- otherwise clean silicon (001)-(2×1) surface, reaction SiH2* → SiH* + H* (decomposition of an adsorbed fragment; the group's H moves to a surface Si atom that is two bonds from its site) bridging the two atoms of one dimer (Si and Si), 2.36 nm² cell: r2SCAN+rVV10 (remark: the path was followed in a higher electronic state) zero-point correction to ΔE_rxn -0.02 eV